Calculated properties

- monoclinic hafnium oxide, substitutional Sn impurity at the Hf site next to a substitutional Nb impurity at the Hf site, charge 0, spin 1/2, about C1 symmetry, nucleus: Hf with 7 O at 2.05 to 2.25 Å, 3.4 Å from the atom with the most spin: PBEsol on HSE06 geometries site spin magnetisation (Voronoi-cell integration) 0.013 electrons
- ordered Hf0.5Zr0.5O2 [Pc, #7], substitutional Y impurity at the Zr site next to a substitutional F impurity at the O site, polar orthorhombic phase, Hf and Zr in alternate (001) planes, charge -1, spin 1/2, on the O site with 1 Hf and 2 Zr at a mean 2.11 Å, about C1 symmetry, nucleus: Zr with 7 O at 2.07 to 2.22 Å, 3.33 Å from the atom with the most spin: r2SCAN on HSE06 geometries (remark: this charge is never the stable one) site spin magnetisation (Voronoi-cell integration) 0.107 electrons
- 4H-silicon carbide, substitutional Ti impurity at the Si site next to a substitutional S impurity at the C site, 4H polytype, charge +1, spin 1/2, on the quasi-cubic site of C and the quasi-cubic site of Si, about Cs symmetry, nucleus: Si with 4 C at 1.84 to 1.94 Å, 2.7 Å from the atom with the most spin, mean of 2 alike: PBEsol on HSE06 geometries (remark: not fully relaxed) site spin magnetisation (Voronoi-cell integration) 0.024 electrons